Calculated properties

DFT-HSE06 run on Rb₆PaO₆ (R-3) finished: computed energy gap = 0.6 eV
DFT-r2SCAN run on Ca3AuAl3Si2 (P-62m) finished: Au quadrupolar coupling constant C_Q (absolute value) = 19.8 MHz, position of the highest-frequency peak in the gold NQR spectrum = 9.88 MHz